DFT results

rhombohedral PbGe3Te4 (R3m)
functional: PBEsol0
computed Eg (direct): 1.808 eV
median photon energy hν for optical transitions: 3.304 eV

3R-copper indium oxide, +2.25% shear strain between [0001] and [11-20]
functional: B3PW91
computed Eg (direct): 2.904 eV

orthorhombic CFN (Imm2), at 1 GPa
functional: DFT-LDA
computed Eg (direct): 5.995 eV

trigonal AlBiSiS (P3m1)
functional: rev-vdW-DF2
remark: doubtful: the gap is so narrow that the bands may be crossed or inverted
computed Eg (direct): 0.097 eV

monoclinic C4H3N3 (Pc), +4.5% uniaxial strain along [001], other dimensions held
functional: r2SCAN+D3(BJ)
computed Eg (direct): 4.707 eV

trigonal mercuric sulfide (P3m1)
functional: r2SCANh+SOC
computed Eg (direct): 0.325 eV
measured: HgS (α (cinnabar, hexagonal), P3121): band gap = 2.0 eV

rhombohedral ordered Hg0.5Zn0.5O (R-3m)
functional: DD-r2SCANH
computed Eg (direct): 2.801 eV

orthorhombic MgHg3S2Se2 (Fmm2)
functional: M08-HX
computed Eg (direct): 3.220 eV

tetragonal Ba4Bi2S (I4/mmm), at 1.5 GPa
functional: HSE06 hybrid DFT
computed Eg (direct): 1.097 eV
directionally averaged hole effective mass (harmonic mean): 0.498 m_0

hexagonal yttrium heptatantalate (P-6c2), +0.5% biaxial strain in the (0001) plane
functional: HSE06 hybrid DFT
computed Eg (direct): 4.844 eV

orthorhombic PtSeO4 (Cmcm)
functional: r2SCAN+rVV10
computed Eg (direct): 0.563 eV

orthorhombic InGa4P2As3 (Imm2)
functional: HSE06 hybrid DFT
computed Eg (direct): 1.456 eV

C2N4O4Te3 (C2/c), at 3 GPa
functional: r2SCAN meta-GGA
computed Eg (direct): 0.597 eV

rhombohedral AlB6As7 (R3)
functional: HSE06 hybrid DFT
computed Eg (direct): 2.956 eV

rhombohedral Ge6HfSe8 (R-3)
functional: B3LYP
computed Eg (direct): 2.276 eV

tetragonal PbGeAs2 (I-42d)
functional: HSE06 hybrid DFT
computed Eg (direct): 0.271 eV

Ge3Si3N8 (R3), +3% uniaxial strain along [0001]
functional: GW (G0W0@r2SCAN)
computed Eg (direct): 4.916 eV

orthorhombic SrCaPd2O6 (Amm2), -0.8% uniaxial strain along [010]
functional: HSE06 hybrid DFT
computed Eg (direct): 2.218 eV

PbHfS3 (R3c), -2.4% biaxial strain in the (0001) plane, other dimensions held
functional: B1WC
computed Eg (direct): 2.076 eV

triclinic InTeO3H (P-1)
functional: HSE06 hybrid DFT
computed Eg (direct): 3.016 eV
median photon energy hν for optical transitions: 7.751 eV

monoclinic C6H6BFO2 (P21/c), -1% biaxial strain in the (010) plane
functional: r2SCAN+D3(BJ)
computed Eg (direct): 4.132 eV

trigonal LaHfSbO6 (P312)
functional: DFT-LDA
computed Eg (direct): 3.407 eV

trigonal ScBi3Sb2Te9 (P3m1), -0.5% uniaxial strain along [11-20]
functional: HSE06+D3
computed Eg (direct): 0.660 eV
strain-induced change in total energy: 0.152 meV atom⁻¹
uniaxial stress σ (positive in tension): -0.278 GPa

orthorhombic C3H5F5NNb (Pna21)
functional: HISS
computed Eg (direct): 6.941 eV